## SnWMo2O8 [Cm]
DFT-HSE06 results
calculated min. direct gap: 2.25 eV